Calculated properties

first intermediate in the aqueous cleavage of the Si-N bond of Si(CH3)2(NH2)-NHSiH3 (a cluster model of SiCN) by HF with HCl, 3 further explicit waters, etchant at 1 mol/L, its parts already together, associative path; at this point: adduct / B3LYP-D4/C-PCM / r(Si–N_leaving): 1.788 Å / length of the new Si-F bond: 1.786 Å / new bond–leaving group bond angle: 87 degrees
(2×1)-reconstructed Si(100) surface with each dimer capped by one NH2 and one H and all NH2 on the same side of the row, band of the bend of NH bonded to two Si (the lower in wavenumber of 2 such; one mode per cell) at the reacting site after the step N-H* + SiMe3(NMe2) → N-SiMe3* + HNMe2, simulation cell of 1.2 nm² / r²SCAN+rVV10 (remark: the product may have lower forms) / ν̃_harm: 543 cm-1 / vibrational wavenumber in the harmonic approximation with hydrogen exchanged for deuterium: 413 cm-1
amorphous In-Ga-Zn-O (In:Ga:Zn = 1:1:4), O atom (bonded to 1 Ga and 2 Zn; 3.12 Å from the defect) at an O vacancy (charge 0; the missing O was bonded to 4 Zn; nearest metals Zn at 1.6 Å, Zn at 1.7 Å, Zn at 1.8 Å, Zn at 1.8 Å and Ga at 3.5 Å) / HSE06 on r²SCAN geometries (remark: such values missed their lab check; a learned potential made the glass) / ¹⁷O quadrupolar coupling constant C_Q: 3.09 MHz
amorphous Ga-Zn oxide (Ga:Zn = 1:2), Zn atom (bonded to 4 O; 3.59 Å from the defect) at an O vacancy (charge 0; the missing O was bonded to 1 Ga and 3 Zn; nearest metals Zn at 1.4 Å, Ga at 1.7 Å, Zn at 1.9 Å, Zn at 2.4 Å and Zn at 3.4 Å) / HSE06 on r²SCAN geometries (remark: such values missed their lab check; a learned potential made the glass) / C_Q (e²qQ/h) of ⁶⁷Zn: 22.8 MHz
adsorbed HCOO on Me-amd-precovered (2.5 nm⁻²) Ir(111), 1.61 nm² cell, Me-amd: N,N'-dimethylacetamidinate / optB88-vdW//rev-vdW-DF2 (remark: the same calculation in rev-vdW-DF2 missed its lab check on clean surfaces; the clean surface's cell may differ in width) / adsorption energy difference from the bare surface (positive if weaker): -0.06 eV
amorphous In-Ga-Zn-O (In:Ga:Zn = 1:4:1), O atom (bonded to 1 In, 1 Ga and 1 Zn; 3.00 Å from the defect) at an O vacancy (charge 0; the missing O was bonded to 1 In and 2 Ga; nearest metals Ga at 1.3 Å, In at 1.9 Å, Ga at 2.0 Å, Zn at 3.3 Å and Ga at 3.4 Å) / DFT (r2SCAN) (remark: not checked against measurements; a learned potential made the glass; with the core hole its sign may differ) / initial-state O 1s core-level binding energy shift relative to the O average in the defect-free film: -0.22 eV / defect-induced initial-state shift in the O 1s binding energy of the same atom: -0.04 eV
gas-phase protolysis Si(CH3)2(N(CH3)2)(OCH3) + CH3OH → Si(CH3)(N(CH3)2)(OCH3)2 + CH4 / ωB97X-D3(BJ) / new Si–O bond length in the first product: 1.65 Å / Si-O Mayer BO (bond formed, product 1): 1.16 / Si Hirshfeld charge (first product): 0.49 e / length of the newly formed H–C bond in the second product: 1.10 Å / Mayer bond order of the new H-C bond in the second product: 1.00
baddeleyite-type hafnium oxide, (S_O + Cu_i) complex, charge 0, spin 1/2, on the O site with 3 Hf at a mean 2.08 Å, about C1 symmetry, nucleus: S with 1 Cu at 2.20 Å and 3 Hf at 2.42 to 2.54 Å, part of the defect, 2.2 Å from the atom with the most spin / hybrid DFT (HSE06) (remark: this charge is never the stable one; the isotropic part lacks core polarization) / A_iso(³³S): 2.39 MHz / b(³³S) [A∥ = a + 2b]: 0.75 MHz